DFT results

| Compound | System | Theory | Remark | Log10 of the rate constant in cm³ molecule⁻¹ s⁻¹ (100 °C, high-pressure limit) | Log10 of the rate constant in cm³ molecule⁻¹ s⁻¹ (200 °C, high-pressure limit) | Log10 of the rate constant in cm³ molecule⁻¹ s⁻¹ (300 °C, high-pressure limit) | Log10 of the rate constant in cm³ molecule⁻¹ s⁻¹ (400 °C, high-pressure limit) |
|---|---|---|---|---|---|---|---|
| gas-phase addition reaction between Ta((CH3)3CN)(N(CH3)2)3 and SiH2Cl2 that gives Ta(SiH2ClNC(CH3)3)(N(CH3)2)3Cl | - | transition-state theory with Eckart tunneling on PW6B95-D3(BJ)//ωB97X-D3(BJ) | not checked against measurements; overstated, as the saddle lies below the reactants; may be far slower at low pressure | -16.0 | -16.1 | -16.1 | -16.1 |
| gas-phase formation of WCl3F2 and HCl from WCl4F and HF by protonolysis | - | transition-state theory with Eckart tunneling on PBE0-D3(BJ)//ωB97X-D3(BJ) | the same calculation in ωB97M-V missed its lab check on rates; strong spin-orbit coupling is left out | -13.6 | -13.5 | -13.3 | -13.2 |
| the gas-phase ligand exchange Cu(P(CH3)3)(acac) + SiH3N(CH3)2 → Cu(N(CH3)2)(P(CH3)3) + SiH3OC(CH3)(CHC(CH3)(O)) | acac: acetylacetonate | transition-state theory with Eckart tunneling on PW6B95-D3(BJ)//ωB97X-D3(BJ) | not checked against measurements; in ωB97M-V at 300 °C it's limited by the products' separation, so only an upper bound | -25.9 | -22.4 | -20.1 | -18.9 |
| gas-phase reaction between VCl4 and atomic H yielding VCl3 and HCl by abstraction | - | transition-state theory with Eckart tunneling on ωB97M-V//ωB97X-D3(BJ) | not checked against measurements | -11.9 | -11.4 | -11.1 | -10.8 |
| gas-phase formation of Nb(C2H5)(CH3)2Cl2 and Zn(C2H5)(CH3) from Nb(CH3)3Cl2 and Zn(C2H5)2 via ligand exchange | - | transition-state theory with Eckart tunneling on PBE0-D3(BJ)//ωB97X-D3(BJ) | not checked against measurements; a lower saddle may exist | -20.2 | -19.4 | -18.8 | -18.4 |
| gas-phase ligand transfer PtH(CH3)(1,5-cod) + BH3 → PtH2(1,5-cod) + BH2CH3 | cod: 1,5-cyclooctadiene | transition-state theory with Eckart tunneling on r2SCAN-D4//ωB97X-D3(BJ) | not checked against measurements; overstated, as the saddle lies below the reactants | -11.0 | -11.6 | -11.9 | -12.2 |
| Ni(CH2CHCH2)2 + SiH3N(CH3)2 → Ni(CH2CHCH2)(N(CH3)2) + SiH3CH2CHCH2 (ligand exchange, gas phase) | - | transition-state theory with Eckart tunneling on ωB97M-V//ωB97X-D3(BJ) (ωB97X-V for some structures) | not checked against measurements; another path may be far faster | -33.7 | -30.0 | -27.6 | -25.9 |
| gas-phase formation of ReHCl4 and SiCl(CH3)3 from ReCl5 and SiH(CH3)3 via ligand exchange | - | transition-state theory with Eckart tunneling on PBE0-D3(BJ)//ωB97X-D3(BJ) | not checked against measurements; strong spin-orbit coupling is left out | -16.3 | -16.0 | -15.8 | -15.6 |
| gas-phase metathesis reaction between V(N(CH3)2)4 and SiH2Cl2 yielding V(N(CH3)2)3Cl plus SiH2ClN(CH3)2 | - | transition-state theory with Eckart tunneling on PW6B95-D3(BJ)//ωB97X-D3(BJ) | not checked against measurements; part of the path wasn't followed, so the barrier may be higher | -18.9 | -18.3 | -17.9 | -17.5 |
| gas-phase formation of MoBr3Cl and BBrCl2 from MoBr4 and BCl3 via ligand exchange | - | transition-state theory with Eckart tunneling on ωB97M-V//ωB97X-D3(BJ) | not checked against measurements; one step's saddle wasn't found in DFT | -17.4 | -16.7 | -16.2 | -15.9 |
| the gas-phase protolysis Rh(EtCp)(chd) + HCOOH → Rh(HCOO)(chd) + EtCpH | EtCpH: 1-ethylcyclopentadiene, chd: 1,3-cyclohexadiene | transition-state theory with Eckart tunneling on PBE0-D3(BJ)//ωB97X-D3(BJ) | the same calculation in ωB97M-V missed its lab check on rates | -30.1 | -26.9 | -24.8 | -23.3 |